Computed values

- low-density non-crystalline InGaZnO4 (mass density 5.53 g/cm³), O atom (bonded to 1 In, 1 Ga and 2 Zn; to 1 In, 1 Ga and 1 Zn without the defect; 3.34 Å from the defect) at an O vacancy (charge 0; the missing O was bonded to 2 In and 1 Ga; nearest metals In at 1.5 Å, Ga at 1.7 Å, In at 2.5 Å, Zn at 3.2 Å and In at 3.5 Å): r2SCAN (remark: not checked against measurements; a learned potential made the glass; with the core hole its sign may differ) initial-state O 1s core-level binding energy shift relative to the O average in the defect-free film -0.16 eV, initial-state O 1s core-level binding energy shift relative to the same atom in the defect-free structure 0.17 eV